| compound | symmetry | case | theory | remark | photoluminescence linewidth at 0 K for recombination of a conduction-band electron with the defect in charge state 0 [eV] | PL FWHM (0 K, hole capture, initial charge -1) [eV] |
|---|---|---|---|---|---|---|
| zinc-blende ZnS | F-43m | Cu on Zn's site, net spin 1 μB at charge 0 and 0 μB at charge -1 | DFT-HSE06 | such values missed their lab check | 0.20 | 0.19 |